Calculated properties

VFeCsSe4 in I-4 by HSE06 => band gap by HSE06 1.45 eV
ordered LiBr0.75Cl0.25 in I-42m by r2SCANh => calculated least direct gap 6.42 eV, density 2.64 g/cm³, energy above competing phases 6 meV/atom
NaCuV2O6 in C2/c by the RPA on the volume (on PBEsol's orbitals) => volume by the RPA 13.32 Å³ per atom
CsLiPt in P63/mmc by HSE06 => calculated least direct gap 1.18 eV
BaLi2GeSe4 in I-42m by r2SCAN+rVV10 => energy of formation -1.34 eV per atom
Ta2NdRbO7 in P4/mmm by r2SCAN => density 6.99 g/cm³, energy above competing phases 42 meV/atom
Tl2GeBr6 in Fm-3m by HSE06+D3 => energy of formation -0.75 eV per atom
chalcopyrite ZnGeP2 in I-42d by PBE => density 4.05 g/cm³, energy above competing phases -28 meV/atom, cohesive energy 3.18 eV/atom [measured: density 4.17 g/cm³ (chalcopyrite)]
γ′-Co4N by r2SCAN => net moment 1.37 μB per atom
Al2Mg15Ca2 in R-3m by r2SCAN => density 1.81 g/cm³, cohesive energy 1.96 eV/atom, states at Fermi level 0.35 per eV per atom
TcFeNaCl6 in C2 by r2SCAN+U (remark: the magnetic order is undecided) => largest atomic moment 3.60 μB, magnetisation 0.11 T, lead of parallel spins over the best other order -1 meV per magnetic atom
Mn2NiMgO6 in R3 by PBE => net moment 0.40 μB per atom